Computed values

According to r2SCAN-D4//ωB97X-D3(BJ), the gas-phase ion-pair formation e⁻ + MgCp(NHtBu) → MgCp⁻ + NHtBu⁺ (rearranged) + e⁻ (remark: not checked against measurements) has a thermochemical threshold energy at 0 K of 7.36 eV.
At the CCSD(T)//ωB97X-D3(BJ) level, the gas-phase dissociative electron attachment e⁻ + P(SiMe3)Cl2 → PCl2⁻ + SiMe3 (remark: not checked against measurements) shows a thermochemical threshold energy at 0 K of 1.30 eV.
At the B2GP-PLYP-D3(BJ)//ωB97X-D3(BJ) level, the gas-phase ion-pair formation e⁻ + WCl5(OSiMe3) → WCl5⁻ + OSiMe3⁺ (rearranged) + e⁻ (remark: not checked against measurements) shows a thermochemical threshold energy at 0 K of 6.54 eV.
At the B2GP-PLYP-D3(BJ)//ωB97X-D3(BJ) level, the gas-phase dissociative electron attachment e⁻ + Sc(allyl)3 → Sc(allyl)2⁻ + allyl (remark: not checked against measurements; a ground state's spin is unsure) shows a thermochemical threshold energy at 0 K of 2.61 eV.
At the CCSD(T)//ωB97X-D3(BJ) level, the gas-phase dissociative electron attachment e⁻ + In(NHMe)3 → In(NHMe)2⁻ + NHMe (remark: not checked against measurements) shows a thermochemical threshold energy at 0 K of 0.80 eV.
According to ωB97M-V//ωB97X-D3(BJ), the gas-phase ion-pair formation e⁻ + S(OiPr)2 → S(OiPr)⁻ + OiPr⁺ (rearranged) + e⁻ (remark: not checked against measurements) has a thermochemical threshold energy at 0 K of 6.70 eV.
According to r2SCAN-D4//ωB97X-D3(BJ), the gas-phase dissociative ionization e⁻ + Cu(nacnac)(OH2) → Cu(nacnac)⁺ + H2O + 2 e⁻ (nacnac: N,N'-dimethyl-2,4-pentanediiminato) (remark: not checked against measurements) has a thermochemical threshold energy at 0 K of 7.00 eV.
At the r2SCAN-D4//ωB97X-D3(BJ) level, the gas-phase dissociative electron attachment e⁻ + Cu(acac)(C2Me2) → Cu(C2Me2) + acac⁻ (C2Me2: 2-butyne, acac: acetylacetonato) (remark: not checked against measurements) shows a thermochemical threshold energy at 0 K of 2.07 eV.
According to PBE0-D3(BJ)//ωB97X-D3(BJ), the gas-phase dissociative electron attachment e⁻ + Co(acac)(C4H6) → Co(C4H6)⁻ + acac (acac: acetylacetonato, ligand: butadiene) (remark: not checked against measurements; a ground state's spin is unsure) has a thermochemical threshold energy at 0 K of 3.81 eV.
According to B2GP-PLYP-D3(BJ)//ωB97X-D3(BJ), the gas-phase dissociative electron attachment e⁻ + Ga(OH)(Me-amd)2 → Ga(Me-amd)2⁻ (rearranged) + OH (Me-amd: N,N'-dimethylacetamidinato) (remark: not checked against measurements) has a thermochemical threshold energy at 0 K of 3.40 eV.
According to B2GP-PLYP-D3(BJ)//ωB97X-D3(BJ), the gas-phase dissociative ionization e⁻ + HfMe(NMe2)2 → HfMe(NMe2) + NMe2⁺ (rearranged) + 2 e⁻ (remark: not checked against measurements; the spin-orbit correction may lower a closed shell slightly too much) has a thermochemical threshold energy at 0 K of 9.64 eV.
At the PBE0-D3(BJ)//ωB97X-D3(BJ) level, the gas-phase dissociative electron attachment e⁻ + La(NH2)(OiPr)2 → La(NH2)(OiPr)⁻ + OiPr (remark: not checked against measurements) shows a thermochemical threshold energy at 0 K of 3.99 eV.